the gas-phase reaction WO2Cl2 + H2 → WO2HCl + HCl was studied in r²SCAN-D4//PBE0-D3(BJ) (remark: not checked against measurements), where its enthalpy of activation, ΔH‡, at T = 298 K for a single step, with separated reactants as the zero of enthalpy equals 141.5 kJ/mol.

Within r²SCAN+rVV10, the reaction Ga(CH3)3(g) → Ga(CH3)2* + CH3* (dissociative adsorption; the two halves go to the two atoms of one dimer) at whichever two nearby dimer atoms give the lowest path (bare Ge and bare Ge) on bare Ge(001)-2×1 surface (2.56 nm² surface cell) (remark: not checked against measurements) is found to have a product energy referenced to the separated reactants of -2.11 eV.

Within transition-state theory on optB88-vdW//r²SCAN+rVV10 (no better than guessing on published processes), the initial uptake of WCl5 after the inhibitor (dimethylamino)trimethylsilane (100 Pa; a full layer wherever it stays) on bare W(110) surface relative to amorphous SiO2 with 4.1 OH nm⁻² (10 Pa precursor partial pressure) (remark: r2SCAN+rVV10 missed its lab check on sticking probabilities; first steps on ideal surfaces, not a film's selectivity; one patch of a glass that a learned potential made; the slab has a lower form; this approach missed its lab check on selectivity; uptake on W(110) may be too high) is found to have a log10(R_W(110)/R_SiO2) for uptake at 250 °C of 16.3.

An In atom (bonded to 6 O; to 5 O without the defect; 2.67 Å from the defect) at an O vacancy holding two H (charge +2; as one H on metal and a hydroxyl; the missing O was bonded to 1 In, 1 Ga and 1 Zn; nearest metals Ga at 1.6 Å, Zn at 2.0 Å, Zn at 3.0 Å, In at 3.0 Å and In at 3.6 Å) in low-density amorphous InGaZnO4 (5.24 g/cm³) was studied in r2SCAN (remark: not checked against measurements; a learned potential made the glass; without the cell's charged background, about 0.2 eV higher per unit of positive charge; with the core hole its sign may differ), where its initial-state In 1s core-level shift (CLS) from the mean In binding energy in the defect-free film equals 0.68 eV and its In 1s BE shift (initial state only, same atom, defective minus pristine) equals 0.41 eV.

gaseous MoOClI (name: chloroiodooxomolybdenum) was studied in ωB97M-V//ωB97X-D3(BJ) (remark: spin-contaminated), where its I 5p component of the MO emptied upon vertical ionization equals 44 %, its Mo 4d component of the MO emptied upon vertical ionization equals 43 %, its Cl 3p component of the MO emptied upon vertical ionization equals 11 % and its hole-orbital RMS radius (vertical ionisation) equals 2.0 Å.

Within optB88-vdW//rev-vdW-DF2, cyclo[CCHCHCHCHCH](ads) on Mo(321) (remark: the same calculation in rev-vdW-DF2 missed its lab check) is found to have a formation energy w.r.t. CH4(g) + H2(g) of 4.64 eV.

Within PBE0-D3(BJ)/SMD//B3LYP-D4 with 12 explicit outer waters, the aqueous half-reaction [RuO3(OH)(H2O)] + e⁻ ⇌ [RuO3(OH)(H2O)]⁻ (remark: the method's mean absolute error on like measurements is 0.19 V; spin-contaminated) is found to have a standard potential E° vs. SHE of 1.50 V.

A PKA on the N sublattice of Si3N4 (β-Si3N4, PKA on a threefold axis and bonded to 3 Si, 182-atom supercell, 0 K, recoil direction ~3° from [0001], 87° from the direction to a bonded neighbor, impact parameter 0.1 Å with the N atom 2.9 Å ahead) was studied in r²SCAN molecular dynamics (remark: not checked against measurements), where its stored energy of the relaxed damage for a recoil energy of 17.2 eV equals 10.86 eV.

Within r²SCAN+rVV10, ZrCl4 on GaN(0001), top Ga atoms three-quarters OH-terminated and one-quarter H2O-terminated (molecularly adsorbed at 0.95 per nm²) (remark: partly dissociated, with a bond stretched by over 18%; the slab has an unscreened polarization field; the surface is metastable, as it has a lower form; at best metastable, as a reacted form is lower in r2SCAN+rVV10) is found to have a Q_Bader(adsorbate), net of -0.06 e and an adsorbate-induced shift of the vacuum level of 1.88 eV.

Within optB88-vdW//r²SCAN+rVV10, the reaction O-[C4H12NSi]* + HfCp2Cl2 → O-Hf(C5H5)2Cl* + [C4H12NSi]Cl (HfCp2Cl2 = dichlorobis(cyclopentadienyl)hafnium) at a full inhibitor layer of bis(dimethylamino)dimethylsilane (bound by SiMe2(NMe2)2 + H* → SiC4H12N* + C2H7N; 2.1 per nm²), less one molecule per cell, on non-crystalline SiO2 with 4.1 surface OH groups per square nanometer (1.45 nm² supercell) (remark: not checked against measurements; one patch of a glass that a learned potential made; the reference layer relaxed to a lower form; the slab has a lower form) is found to have a ΔEr for forming the adsorbed products from the non-interacting reactants of -0.32 eV and an energy of the separated products relative to the separated reactants of 0.17 eV.

the reaction AlH(CH3)2Cl(a) → AlH(CH3)2(a) + Cl(a) on Al-terminated γ-TiAl(110) was studied in rev-vdW-DF2 (remark: this method puts whole depositions too far uphill; a bond is so stretched that an adsorbate may be little more than its pieces), where its energy change of the surface reaction, each species adsorbed on its own equals 0.12 eV.

The band of the O-H stretch of weakly hydrogen-bonded OH bonded to Sn (6 modes per cell) on hydroxylated rutile SnO2(110), with 4.7 terminal OH and 4.7 bridging OH per nm² (1.3 nm² cell) was studied in r²SCAN+rVV10, where its mean internuclear distance r of the bonds taking part in the stretch equals 0.969 Å, its Cartesian interatomic force constant along the bond equals 47.1 eV/Å² and its H-bond length d(H···O) equals 2.43 Å.

the splitting of surface-bound Ta(NH3)I into surface-bound TaI and NH3 on the nitrogen-terminated (10-11) face of the epsilon phase of TaN was studied in harmonic transition-state theory on rev-vdW-DF2 (remark: this method missed its lab check on barriers), where its log10 k_fwd (s⁻¹) at 200 °C equals 5.0, its log10 k_fwd (s⁻¹) at 300 °C equals 6.3, its log10 k_fwd (s⁻¹) at 400 °C equals 7.1 and its log10 kb (s⁻¹ per site, unit coverages) at 300 °C equals 4.4.

Within r²SCAN+rVV10, niobium atom replacing molybdenum next to a missing tellurium atom in a free-standing 2H-MoTe2 monolayer (remark: a lower bound, as the guest's own compounds aren't counted; not checked against measurements) is found to have a formation energy of the neutral defect under Mo-rich conditions, with μ_Nb referenced to bcc Nb of 1.55 eV and a formation energy of the neutral defect under Te-rich conditions, with μ_Nb referenced to bcc Nb of 1.22 eV.

the dissociation of adsorbed CH3CH(CH2)CH3 into adsorbed CH3C(CH2)CH3 and H on the Al/Rh-terminated RhAl(110) surface was studied in r²SCAN+rVV10//rev-vdW-DF2 (remark: not checked against measurements), where its energy change of the surface reaction, each species adsorbed on its own equals -0.52 eV.

Within ωB97X-D3(BJ), the insertion reaction Zn(CH3)2 + SiF2 → Zn(SiF2CH3)(CH3) in the gas phase is found to have a r(Zn–C) of the reacting bond in the first reactant of 1.94 Å, a Mayer bond order in reactant 1 of the Zn–C bond involved in the reaction of 1.01 and a Hirshfeld charge of Zn in the first reactant of 0.48 e.

the gas-phase dissociative ionization e⁻ + RuCpMe(CO)2 → RuMe(CO)2 + Cp⁺ + 2 e⁻ was studied in ωB97M-V//ωB97X-D3(BJ) (remark: not checked against measurements), where its thermodynamic threshold energy at 0 K equals 12.51 eV.

Within PBE0-D3(BJ), gaseous [WOCl4]2 is found to have a R(W-O), central atom-ligand of 1.661 Å, a d_min(W-Cl), central atom to ligand of 2.268 Å, a longest center-to-ligand W-Cl distance of 3.010 Å, a q_IAO of the central W of 1.51 e, an atoms-in-molecules (AIM) charge of the central W atom of 2.67 e and a d(M···M), M = central atom of 4.223 Å.

Pb_{Si} in 4H-SiC (4H, hexagonal silicon site, neutral charge state) was studied in r2SCAN, where its lead–carbon distance for the 4 closest carbon neighbors equals 2.15 Å and its Pb–C stretching force constant for the 4 nearest C neighbors equals 11.7 eV/Å².

Within RPBE on rescaled rev-vdW-DF2 geometries, substitutional F on the Ni site 4.4 Å below the Ni-terminated δ-Ni2Si(100) surface (lattice parameters b < a < c) (remark: the same calculation in rev-vdW-DF2 missed its lab check on pure metals; the clean slab may be magnetic) is found to have an E_sub (F from HF(g) − ½ H2(g), Ni to FM bulk Ni) of 3.37 eV.

The reaction aniline → NHPh* + H* (by N-H scission, with the H going to the surface's N) on bare TiN(100) (1.16 nm² cell) was studied in r²SCAN+rVV10, where its Bader charge of the reacting Ti atom at the transition state equals 1.88 e and its Bader charge of the reacting H atom at the transition state equals 0.48 e.

Al-terminated D023 Al3Zr(101) with a flat, clean surface (cut with its top layer 0.49 Å above the next (Al) layer, termination variant 1, primitive surface cell) was studied in r2SCAN, where its change in the topmost interlayer distance, relative to its unrelaxed value equals 17.3 %.

Within scalar-relativistic PBE0, an isolated neutral Cu–In atom pair (energies in the center-of-mass system, classical scattering by the repulsive branch of the lowest state identified) (remark: not checked against measurements) is found to have a momentum-transfer cross section at 100 eV of 4.38 Å², a momentum-transfer cross section at 300 eV of 2.79 Å², a momentum-transfer cross section at 1000 eV of 1.50 Å² and a momentum-transfer cross section at 3000 eV of 0.803 Å².

The Pt_{Au}–V_{Au} center in face-centered cubic Au (lowest-energy structure on the migration pathway) was studied in RPBE (remark: a rival form or path lies close; the same calculation in PBEsol missed its lab check), where its relaxation volume equals -11.0 Å³.